Within PBEsol on HSE06 geometries, a cobalt atom occupying a gallium lattice site (Co_Ga) in gallium nitride (GaN) (charge +1, spin 5/2, about C3v symmetry, nucleus: Co with 4 N at 1.90 to 1.91 Å, part of the defect and with the most spin) (remark: not checked against measurements) is found to have a quadrupolar coupling constant C_Q of ⁵⁹Co of 3.98 MHz.
A cobalt atom occupying a lanthanum lattice site (Co_La) in hexagonal lanthana [P-3m1] (charge +3, spin 5/2, about Cs symmetry, nucleus: Co with 4 O at 1.79 to 1.83 Å, part of the defect and with the most spin) was studied in r²SCAN on HSE06 geometries (remark: not checked against measurements; a lower, rearranged state exists), where its quadrupolar coupling constant C_Q of ⁵⁹Co equals 61.7 MHz.
Within r²SCAN on HSE06 geometries, a cobalt atom occupying a titanium lattice site (Co_Ti) in tetragonal STO [I4/mcm] (charge -2, spin 3/2, about Ci symmetry, nucleus: Co with 6 O at 2.05 Å, part of the defect and with the most spin) (remark: not checked against measurements; some of the distortion may be the host's own) is found to have a quadrupolar coupling constant C_Q of ⁵⁹Co of 106 MHz.